{"formula": "Cs4Zn3As2S2", "sg": "C2/m", "case": "(100) surface", "xc": "HSE06, as a correction to r2SCAN+rVV10", "ionisation energy by HSE06 [eV]": 1.99, "electron affinity by HSE06 at the most stable face [eV]": -0.33}
{"formula": "ZnMnO₃", "sg": "R3̄, no. 148", "xc": "r2SCAN+U", "density [g/cm³]": 5.72, "energy above competing phases [meV/atom]": 8}
{"formula": "MgZnPN₃", "sg": "Cc, no. 9", "xc": "HSE06", "volume [Å³/atom]": 11}
{"formula": "TlGa₃Mo₃O₁₁", "sg": "P6₃mc, no. 186", "xc": "r2SCAN", "density [g/cm³]": 7.23, "energy above competing phases [meV/atom]": 4, "cohesive energy [eV/atom]": 5.26}
{"formula": "MnTiV₄O₁₄", "sg": "R3̄, no. 148", "xc": "r2SCAN+U", "bulk modulus [GPa]": 29}
{"formula": "CuIn₄SbF₂₀", "sg": "P1̄, no. 2", "xc": "HSE06+D3", "calculated band gap [eV]": 3.2}
{"formula": "LaMn₂AuTe₂O₁₂", "sg": "C2/c, no. 15", "xc": "r2SCAN+U", "magnetic moment [μB/atom]": 0.0}
{"formula": "SrMgPI", "sg": "P3m1, no. 156", "xc": "r2SCAN", "formation energy [eV/atom]": -1.3}
{"formula": "RbZr₈Cl₈", "sg": "R3̄m, no. 166", "xc": "r2SCAN+rVV10", "formation energy [eV/atom]": -1.5}
{"formula": "ScWMo₂", "sg": "P4/nmm, no. 129", "xc": "r2SCAN", "density [g/cm³]": 9.94, "energy above competing phases [meV/atom]": 24, "states at Fermi level [per eV per atom]": 0.55}
{"formula": "Nd₂Re₃B₆(111̄)", "sg": "C2/c, no. 15", "xc": "r2SCAN", "surface energy [J/m2]": 1.9}
{"formula": "Mg₈MoCd₇Sn₁₆As₃₂(111)", "sg": "P4̄, no. 81", "xc": "r2SCAN+rVV10", "surface energy [J/m2]": 0.7}